Simulation summary

Calculations on bis(ethylbenzene)molybdenum adsorbed on amorphous Al<sub>2</sub>O<sub>3</sub> with 7.2×10¹⁴ OH/cm² (2.22 nm² periodic slab model) with transition-state theory on HSE06-D3(BJ)//r2SCAN+rVV10 (remark: not checked against measurements; one patch of a glass that a learned potential made; the slab has a lower form) yield a Arrhenius activation energy of molecular desorption (250 °C) of 1.15 eV, a log10 of the rate constant of molecular desorption in s⁻¹ (150 °C) of 4.4, a log10 of the rate constant of molecular desorption in s⁻¹ (250 °C) of 7.1, a log10 of the rate constant of molecular desorption in s⁻¹ (350 °C) of 8.8 and a log10 of the rate constant of molecular desorption in s⁻¹ (450 °C) of 10.1.